First-principles data

isolated Li atom on free-standing monolayer h-BN with a four-atom hole (one N and its 3 neighbours) passivated by one H on each of its 6 rim atoms, where it lands
functional: r²SCAN+rVV10
QTAIM charge of Li: 0.21 e
site-projected moment of Li (Hirshfeld scheme): 0.68 μB
spin moment of the whole cell (N↑ − N↓): 1 μB
r_min(Li–N): 2.17 Å

ZnO [P63mc], interstitial Li at the I1 stacking fault on (0001), charge +1
functional: r2SCAN
Bader charge on Li at the most stable fault site: 0.87 e
shortest interatomic distance from Li at its lowest-energy position in the fault: 1.87 Å
QTAIM charge of Li at a site remote from the fault: 0.88 e
distance between Li and its closest neighboring atom, far from the fault: 1.916 Å

one Li atom on unsupported monolayer 1H-MoS2 with a 21.8° tilt boundary of pentagon-heptagon pairs, Mo-Mo bonded, where it lands
functional: r²SCAN+rVV10
QTAIM charge of Li: 0.90 e
site-projected moment of Li (Hirshfeld scheme): 0.00 μB
spin moment of the whole cell (N↑ − N↓): 1 μB
r_min(Li–S): 2.44 Å
r_min(Li–Mo): 2.99 Å